Q: What does LAK on r2SCAN geometries give for a Ga atom (neighbours O at 1.87, 1.88, 1.92, 1.97 and 2.06 Å; nearest metal Ga at 2.87 Å; 2.35 Å from the defect) at interstitial H (charge +1; as a hydroxyl; nearest metals Ga at 2.3 Å, Ga at 2.4 Å, In at 2.8 Å, Ga at 3.0 Å and Ga at 3.0 Å) in indium gallium oxide (amorphous, 1 In per 2 Ga) (remark: such values missed their lab check; a learned potential made the glass)?
A: The quadrupole interaction constant C_Q of the ⁷¹Ga nucleus is -17.9 MHz and the quadrupolar asymmetry is 0.17.

Q: What does HSE06-D3(BJ)//r2SCAN+rVV10 give for a neutral In atom on Al's site in bare AlAs(110) surface (1.36 nm² slab cell) (remark: r2SCAN+rVV10 missed its lab check)?
A: The segregation energy, 6th atomic layer → first (top) atomic layer (negative = favourable) is -0.35 eV, the 6th-to-2nd-layer segregation energy, negative when segregation is favoured is -0.02 eV, the total-energy difference E_3rd layer − E_6th layer is -0.03 eV and the segregation energy to the 4th atomic layer from the 6th (negative = energetically favored) is 0.00 eV.

Task: estimate the harmonic transition-state theory on optB88-vdW//rev-vdW-DF2 result for the formation of CH4* and Al* from Al(CH3)* and H* on the Al-terminated Ni2Al3 (10-11) facet (remark: the same calculation in rev-vdW-DF2 missed its lab check on barriers).
Answer: lg(k_f/s⁻¹) at 200 °C, site-normalised, unit coverages -7.3, lg(k_f/s⁻¹) at 300 °C, site-normalised, unit coverages -3.8, lg(k_f/s⁻¹) at 400 °C, site-normalised, unit coverages -1.3 and base-10 logarithm of the per-site reverse rate constant in s⁻¹ at 300 °C and unit coverages -2.0

Q: What does PW6B95-D3(BJ)//ωB97X-D3(BJ) give for the gas-phase ligand exchange between Hf(N(CH3)2)4 and SiH2Cl2 yielding Hf(N(CH3)2)3(SiHCl2) and HN(CH3)2 (remark: not checked against measurements; part of the path wasn't followed, so the barrier may be higher)?
A: The enthalpy change at 298 K from the separated reactants to the singlet activated complex of step 2 of 2 is 23.2 kJ/mol.

Q: What does PBEsol on r2SCAN geometries give for the recoil ejection of AlBr2 from the surface of Br/Al(111) at a coverage of 10.9 atoms/nm² (entire AlBr2 fragment knocked perpendicularly away from the surface, initially held by 2 Al–Br bonds with its Al atom 2.06 Å lower than the highest atom, lateral cell area 0.83 nm², 0 K) (remark: the same calculation in r2SCAN missed its lab check on differences between elements' cohesive energies)?
A: The energy to remove a neutral AlBr2 fragment to infinity without any relaxation is 3.24 eV.

Q: What does PBEsol on HSE06 geometries give for Ta on Ga's site in wurtzite GaN [P63mc] (charge +1, spin 1/2, about Cs symmetry, nucleus: Ga with 4 N at 1.94 to 1.98 Å, 3.31 Å from the atom with the most spin)?
A: The e²qQ/h for ⁶⁹Ga is 11.0 MHz and the Voronoi atomic spin population ρ is 0.013 electrons.

Task: estimate the rev-vdW-DF2//r2SCAN+rVV10 result for the etch reaction CoCl2(s) + 2 Hdmae(g) → Co(dmae)2(g) + 2 HCl(g) (dmae = 2-dimethylaminoethoxide) of solid CoCl2 [R-3m] (remark: only r2SCAN+rVV10 has a lab check's verdict).
Answer: total reaction energy per atom removed 1.24 eV

Task: estimate the r2SCAN result for zb-ZnO:Na,In with Na on 4.17% and In on 4.17% of cation sites (fully relaxed, single Zn44Na2In2O48 SQS) (remark: not checked against measurements).
Answer: E − E_wz 30.4 meV per formula unit

Q: What does ωB97M-V/SMD//B3LYP-D4 with no outer waters give for the aqueous conversion of [MoO(C2H3O2)(OH)2(H2O)2] (distorted octahedral, doublet, ligand bound by 1 carboxyl O) to [MoO(C2H3O2)(OH)2(H2O)] (square pyramidal, doublet, ligand bound by 1 carboxyl O) (balanced by liquid water; ligand, in any protonation state: acetate) (remark: not checked against measurements)?
A: The standard Gibbs energy difference (products − reactants) at 25 °C is -7.0 kJ/mol.

Task: estimate the r2SCAN on r2SCAN+rVV10 geometries result for an unsupported 6-cation-layer ZrO2 (-111) slab cleaved from the monoclinic P21/c phase (each face with 2 H2O taken up, 1 Sr-for-Zr substitution plus 1 O vacancy per 44 Å² cell, dopants at the surface) (remark: the same calculation in r2SCAN+rVV10 missed its lab check; includes a lasting rearrangement of the host).
Answer: segregation energy relative to the film centre, negative if favourable -2.061 eV per Sr

Task: estimate the HSE06 result for a vacant O site with 2 of the surrounding O atoms replaced by 2 N near the SiO2/InGaZnO4 interface (both amorphous, model 2) (0.5 Å from interface 2 on the amorphous InGaZnO4 side) (remark: one site in one model; involves a charge at which two N have bonded as N2 or its anion; the defect moves or rebonds away from this site).
Answer: largest atomic Hirshfeld spin population, on N, charge state +3 0.45 μ_B

Task: estimate the DD-RSH-CAM result for K on B's site in BN [F-43m] (remark: not converged with the cell's size).
Answer: trap level E_t − E_v (1-/2-) 3.65 eV and trap depth E_c − E_t (1-/2-) 2.89 eV